{"formula": "alpha-GaN", "case": "substitutional Pb on the Ga site (Pb_Ga), charge 0, spin 1/2, about C3v symmetry, nucleus: Pb with 4 N at 2.23 to 2.25 Å, part of the defect, 2.25 Å from the atom with the most spin", "xc": "r2SCAN on HSE06 geometries", "remark": "the isotropic part lacks core polarization", "isotropic ²⁰⁷Pb hyperfine coupling a [MHz]": 24043, "axial ²⁰⁷Pb hyperfine coupling b (A∥ = a + 2b) [MHz]": -3.31}
{"formula": "m-ZrO₂", "case": "substitutional Pb on the Zr site (Pb_Zr), charge +1, spin 1/2, about C1 symmetry, nucleus: Pb with 7 O at 2.09 to 2.49 Å, part of the defect, 2.49 Å from the atom with the most spin", "xc": "r2SCAN on HSE06 geometries", "remark": "the isotropic part lacks core polarization", "isotropic ²⁰⁷Pb hyperfine coupling a [MHz]": -388, "axial ²⁰⁷Pb hyperfine coupling b (A∥ = a + 2b) [MHz]": 1.13}